optB88-vdW//r2SCAN+rVV10 run on amorphous HfO2 with 6.7 OH per nm², reaction HfCl4 → HfCl3* + Cl* at a full inhibitor layer of isopropanol (bound by iPrOH + OH* → C3H7O* + H2O; 5.0 per nm²), 1.19 nm² cell (remark: not checked against measurements; from a constrained structure, not a true saddle; one patch of a glass that a learned potential made) finished: ETS relative to the separated reactants = 0.68 eV, ETS − EIS, with the adsorbed state as initial state (IS) = 1.29 eV, increase in TS energy caused by the inhibitor, relative to the uninhibited surface, each at its best site = 2.68 eV
transition-state theory on r2SCAN+rVV10 (no better than guessing on published processes) run on native CoOx, as wurtzite CoO(0001) with 5.7 bridging OH per nm², versus non-crystalline SiO2 with 4.1 OH per nm², initial uptake of bis(acetylacetonato)dicarbonylruthenium with no inhibitor, p_precursor = 10 Pa (remark: this method missed its lab check on sticking probabilities; first steps on ideal surfaces, not a film's selectivity; one patch of a glass that a learned potential made; the slab has a lower form; this approach missed its lab check on selectivity; uptake on SiO2 is rough; uptake on oxidised Co may be too low) finished: orders of magnitude in uptake-rate ratio, oxidized Co over SiO2, at 250 °C = 4.5
transition-state theory on rev-vdW-DF2//r2SCAN+rVV10 run on clean (0001) facet of Ru, reaction [C8H17S]* + HfCl4 → Cl* + [C8H17S]HfCl3 at a full inhibitor layer of 1-octanethiol (bound by OctSH → C8H17S* + ½ H2; 5.7 per nm²), less one molecule per cell,, A = 1.57 nm², P = 10 Pa (remark: not checked against measurements; from a constrained structure, not a true saddle; the products lie above the transition state; the reference layer relaxed to a lower form; the top may be a constrained point on the way into the layer; with estimated vibrations) finished: log10[k(250 °C)/s⁻¹] for the adsorbed precursor state reacting = 0.9
transition-state theory on rev-vdW-DF2//r2SCAN+rVV10 run on bare TiN(100) surface, Mo(CO)6 adsorbed on a full inhibitor layer of ethanethiol (bound by EtSH → C2H5S* + ½ H2; 5.0 per nm²), A = 1.78 nm², P = 10 Pa (remark: not checked against measurements; its electronic state is in doubt; with estimated vibrations) finished: log10 of the equilibrium fractional coverage of the molecular (non-dissociated) precursor state at 250 °C, ignoring its reactions = -10.4
transition-state theory on r2SCAN+rVV10 run on Mo(110)-(2×1)-O (0.5 ML, threefold hollow sites), reaction Hf(NEtMe)4 → Hf(NEtMe)3* + NEtMe* (Hf(NEtMe)4 = tetrakis(ethylmethylamido)hafnium), A = 1.12 nm², P = 10 Pa (remark: this method missed its lab check on sticking probabilities; a lower path may exist; crowded by its periodic images) finished: log10 A (s⁻¹), reaction from the adsorbed state, 250 °C = 12.0, log10[k(250 °C)/s⁻¹] for the adsorbed precursor state reacting = 10.2
r2SCAN+rVV10 run on clean (111) facet of Cu, (2,4-dimethylpentadienyl)(ethylcyclopentadienyl)ruthenium adsorbed on a full inhibitor layer of 3-hexyne (bound by hexyne → C6H9* + ½ H2; 2.7 per nm²), less one molecule per cell,, 1.48 nm² surface unit cell (remark: not checked against measurements) finished: non-dissociative adsorption energy (negative if bound) = -0.95 eV
HSE06-D3(BJ)//r2SCAN+rVV10 run on amorphous SiO2 with 4.1 OH per nm², reaction C8H18O3P* + H2 → OctPO3H2 + H* at a full inhibitor layer of octylphosphonic acid (bound by OctPO3H2 + OH* → PC8H18O3* + H2O; 4.1 per nm²), 1.45 nm² cell (remark: r2SCAN+rVV10 missed its lab check on layers' densities and losses; one patch of a glass that a learned potential made; the reference surface relaxed to a lower form; the slab has a lower form) finished: ETS − EIS, with the adsorbed state as initial state (IS) = 1.57 eV, ETS relative to the separated reactants = 1.51 eV, energy of the adsorbed products relative to the separated reactants = 0.75 eV, reaction energy from the separated reactants to the separated products = 2.16 eV, by-product desorption energy = 1.40 eV
transition-state theory on ωB97M-V//r2SCAN+rVV10 run on amorphous Si3N4 with 4.3×10¹⁴ cm⁻² NH2 and 4.3×10¹⁴ cm⁻² NH, reaction N-H* + HfCl4 → N-HfCl3* + HCl at a full inhibitor layer of octylphosphonic acid (bound by OctPO3H2 + NH2* → PC8H18O3* + NH3; 4.3 per nm²), A = 1.16 nm², P = 10 Pa (remark: not checked against measurements; from a constrained structure, not a true saddle; its edge-sharing tetrahedra may be unusually reactive; one patch of a glass that a learned potential made; the final products' energy is unknown; the slab has a lower form; with estimated vibrations) finished: log10(r_net / s⁻¹) per site at 150 °C, competing reactions neglected = -38.1, log10(r_net / s⁻¹) per site at 250 °C, competing reactions neglected = -31.2, log10(r_net / s⁻¹) per site at 350 °C, competing reactions neglected = -26.4
transition-state theory on r2SCAN+rVV10 run on clean TiSi2(001) with the C54 structure, reaction C2H3O2* + H2O → AcOH + OH* at a full inhibitor layer of acetic acid (bound by AcOH → C2H3O2* + H*; 3.2 per nm²), A = 1.57 nm², P = 10 Pa (remark: this method missed its lab check on layers' densities and losses; the slab has a lower form) finished: log10 of the reverse rate constant in s⁻¹ at 250 °C = 11.5, Arrhenius activation energy of the gaseous product's desorption step, 250 °C = 1.32 eV, log10 of the frequency factor for desorption of the gaseous product in s⁻¹ at 250 °C = 17.4, common logarithm of k_des in s⁻¹ for the volatile product at 250 °C = 4.7, log10 of the reaction probability per surface collision at 250 °C = -9.0
ωB97M-V//r2SCAN+rVV10 run on Si(100)(2×1) saturated with one NH2/H pair per dimer (all NH2 on one side of the row), tetrakis(dimethylamido)hafnium adsorbed on a full inhibitor layer of butanethiol (bound by BuSH + NH2* → C4H9S* + NH3; 3.4 per nm²), 1.18 nm² surface unit cell (remark: not checked against measurements) finished: non-dissociative adsorption energy (negative if bound) = -0.75 eV
transition-state theory on r2SCAN+rVV10 run on clean (110) facet of W, reaction MoO2Br2 → MoO2Br2* (between the inhibitors) at a full inhibitor layer of butanethiol (bound by BuSH → C4H9S* + ½ H2; 6.1 per nm²), less one molecule per cell,, A = 1.48 nm², P = 10 Pa (remark: not checked against measurements; from a constrained structure, not a true saddle; the adsorbed precursor is ionized, so this holds only at about one per cell; the inhibitors move aside, over an unknown barrier; the reference layer relaxed to a lower form; the top may be a constrained point on the way into the layer; with estimated vibrations) finished: log10 A (s⁻¹), reaction from the adsorbed state, 400 °C = 12.2, log10[k(400 °C)/s⁻¹] for the adsorbed precursor state reacting = 7.5
transition-state theory on r2SCAN+rVV10 run on clean (111) facet of Pt, reaction [C5H4N]* + Hf(NMe2)4 → NMe2* + [C5H4N]Hf(NMe2)3* (Hf(NMe2)4 = tetrakis(dimethylamido)hafnium) at a full inhibitor layer of pyridine (bound by pyridine → C5H4N* + ½ H2; 4.2 per nm²), A = 1.67 nm², P = 10 Pa (remark: not checked against measurements; from a constrained structure, not a true saddle; the final products' energy is unknown; with estimated vibrations) finished: log10(r_net / s⁻¹) per site at 150 °C, competing reactions neglected = -37.0, log10(r_net / s⁻¹) per site at 250 °C, competing reactions neglected = -31.4, log10(r_net / s⁻¹) per site at 350 °C, competing reactions neglected = -27.5